DFT results

| compound | symmetry | functional | mass density [g/cm3] | energy relative to the most stable decomposition products [meV/atom] | crystal binding energy relative to isolated atoms [eV/atom] |
|---|---|---|---|---|---|
| KAsO$_{2}$ | No. 9 | DFT (r2SCAN) | 3.40 | 18 | 4.00 |